{"formula": "HfZr2Ni4Bi2Sb2", "sg": "I-42m", "xc": "DFT (r2SCAN)", "Hf c-axis RMS displacement at 298 K [Å]": 0.070, "Hf RMS displacement ⊥ c at 298 K [Å]": 0.064, "Zr c-axis RMS displacement at 298 K [Å]": 0.064, "Zr RMS displacement ⊥ c at 298 K [Å]": 0.065, "Ni c-axis RMS displacement at 298 K [Å]": 0.073, "Ni RMS displacement ⊥ c at 298 K [Å]": 0.072}
{"formula": "ScAlN2", "sg": "Pmc21", "case": "Al 2p core level, reference: aluminium, in space group 225", "xc": "DFT (r2SCAN)", "binding energy relative to the valence band maximum [eV]": 71.57, "core-level shift (CLS) [eV]": -1.13, "core-level binding energy shift due to initial-state effects [eV]": -2.70, "final-state screening contribution to the chemical shift [eV]": 1.57}
{"formula": "calcium yttrium selenide CaY2Se4", "sg": "Imma", "xc": "r2SCAN+rVV10 and r2SCAN", "average ħω_LO [meV]": 30}
{"formula": "CaPd5 intermetallic", "sg": "P6/mmm", "xc": "DFT (r2SCAN)", "superconducting pairing gap [meV]": 0.053, "London length λL [nm]": 47, "coherence length [nm]": 1200, "γ (with electron-phonon mass enhancement) [mJ/(K² mol of formula units)]": 18, "sum of the spin-up and spin-down DOS at the Fermi energy [per eV per atom]": 0.87, "unscreened plasma frequency [eV]": 5.0}
{"formula": "ordered ZnSe0.8S0.2", "sg": "R3m", "xc": "DFT (r2SCAN)", "a-axis thermal pressure coefficient at 300 K [MPa/K]": 1.5, "b-axis thermal pressure coefficient at 300 K [MPa/K]": 1.5, "compressive thermal stress along c per unit temperature rise in a fixed cell at 300 K [MPa/K]": 1.6}
{"formula": "Al4SiO8", "sg": "C2/m", "xc": "DFT (r2SCAN)", "static εr": 8.4}
{"formula": "barium scandium oxide Ba2Sc2O5", "sg": "Ima2", "xc": "DFT (r2SCAN)", "mean on-site force constant Φii of Ba [N/m]": 120, "mean on-site force constant Φii of Sc [N/m]": 276, "mean on-site force constant Φii of O [N/m]": 142}
{"formula": "lead zirconium titanium oxide Pb3Zr2TiO9", "sg": "P3m1", "xc": "DFT (r2SCAN)", "remark": "signs depend on the cell's orientation", "ionic contribution to the Pockels coefficient r33 [pm/V]": -12.1, "ionic contribution to the Pockels coefficient r51 [pm/V]": -11.0, "ionic contribution to the Pockels coefficient r22 [pm/V]": 6.86, "ionic contribution to the Pockels coefficient r13 [pm/V]": -4.84}
{"formula": "ilmenite-type MnVO3", "sg": "P-1", "xc": "r2SCAN+U and HSE06", "optical dielectric constant": 5.80, "ionic permittivity": 13.8, "real part of the refractive index": 2.41, "double refraction": 0.368, "electronic zero-frequency reflectivity R(0)": 0.171, "electronic contribution to the polarizability [Å³ per formula unit]": 7.79}
{"formula": "AlF3", "sg": "Cmcm", "case": "electrons", "xc": "HSE06 with spin–orbit coupling", "max. power factor/τ (T = 300 K) [×10¹⁰ W/(m K² s)]": 3.2, "max. power factor/τ (T = 600 K) [×10¹⁰ W/(m K² s)]": 8.9, "max. power factor/τ (T = 900 K) [×10¹⁰ W/(m K² s)]": 16}
{"formula": "Bi3Mn4O12(NO3)", "sg": "P312", "xc": "r2SCAN+U+rVV10", "atomic volume [Å3/atom]": 12.1}
{"formula": "Mg2(BO3)F", "sg": "Pnma", "case": "T = 300 K", "xc": "DFT (r2SCAN)", "upper cut-off frequency enclosing 50% of the integrated spectral thermal conductivity κ(ω) for 100 nm grains [cm-1]": 145, "upper cut-off frequency enclosing 90% of the integrated spectral thermal conductivity κ(ω) for 100 nm grains [cm-1]": 291}